Task: estimate the rVV10 result for GeS (space group P21/m, No. 11).
Answer: lattice parameter a 4.244 Å, cell length b 3.795 Å, lattice parameter c 5.708 Å, volumetric mass density 3.969 g/cm^3, mean distance to the closest neighbouring atom 2.509 Å and interaxial angle β in the conventional cell 107.7 °
Experiment gives GeS (amorphous) a density of 3.31 g/cm³ (red-brown form, specific gravity).

Task: estimate the HSE06 hybrid DFT result for B4N2PAs (space group R3m, No. 160) (uniaxial strain ∥ [0001]: -1%).
Answer: lattice parameter a 2.959 Å, lattice parameter c 28.67 Å, volumetric mass density 4.061 g/cm^3, mean distance to the closest neighbouring atom 1.700 Å, shortest center-to-vertex distance in the As coordination polyhedron 1.896 Å and distance from As to its farthest first-shell neighbor 2.036 Å